Co2AgPd (P2_1/m), cell parameters taken from Co2NiPd by PBEsol -> net magnetic moment μ 0.89 μB/atom
CrPt2Sn (Fm-3m) by PBEsol+SOC (remark: not the ground state) -> net magnetic moment μ 0.90 μB/atom